{"formula": "rubidium strontium aluminum germanide Rb3Sr2Al10Ge2", "sg": "I4/mmm, no. 139", "case": "(001) slab", "xc": "r²SCAN+rVV10", "specific surface energy [J m⁻²]": 0.11}
{"formula": "Na2DyCl5", "sg": "P21/c", "case": "element: Na, temperature: 600, vacancies: 2", "xc": "PET-OMat corrected by r²SCAN+rVV10, by classical dynamics", "log10 Na self-diffusivity (or upper limit) in MD simulations with a DFT-corrected force field at T = 600 K and 2% Na-site vacancy concentration [cm²/s]": -6.20, "log Na-ion conductivity (or upper bound) at 600 K with 2% Na vacancies [log₁₀ of S/cm]": -1.52, "activation energy of sodium self-diffusion with 2% vacancies on the sodium sublattice from molecular dynamics with a DFT-corrected interatomic potential [eV]": 0.72}
{"formula": "BiCd2O2(PO4)", "sg": "Cc", "xc": "r²SCAN+U, scaled to measurement", "r²SCAN+U emission energy Eem of Mn²⁺ [eV]": 1.82}
{"formula": "Eu2NF2", "sg": "P4/nmm, no. 129", "xc": "DFT (r2SCAN)", "remark": "the magnetic order is undecided", "net spin moment [μB/atom]": 2.60}
{"formula": "niobium technetium rhodium arsenide Nb2TcRhAs2", "sg": "P2_1/m, no. 11", "case": "(10-1) slab", "xc": "RPBE", "remark": "on (10−1), nearest to Nb", "dissociative adsorption barrier of gas-phase N2 (RPBE) [eV]": 1.14, "ΔE‡(N2* dissociation, RPBE) [eV]": 1.59, "ETS for N2 dissociation in RPBE [eV]": 1.14}
{"formula": "tantalum niobium carbide Ta2NbC3", "sg": "P6_3/mmc, no. 194", "xc": "DFT (r2SCAN)", "formation energy [eV per atom]": -0.62}
{"formula": "strontium nickel arsenide SrNi2As2", "sg": "I4/mmm, no. 139", "xc": "DFT (r2SCAN)", "formation energy [eV per atom]": -0.73}
{"formula": "Li2NH", "sg": "Pnma, no. 62", "xc": "r²SCAN+rVV10", "net spin moment [μB/atom]": 0.00}